HSE06 ΔSCF on r2SCAN+rVV10 geometries gives a C atom (in a molecule with no bond to the surface; bonded to 2 H, C and Si) of intact adsorbed Si(nPr)(OMe)3 on α-cristobalite SiO2(101) with 4.9 single silanols per nm² (coverage 0.61 per nm²) (remark: its lab check passed, but had no case like this) a binding energy E_b of the carbon 1s level with respect to the vacuum level of the surface without adsorbates (calibrated to one measured line) of 290.61 eV.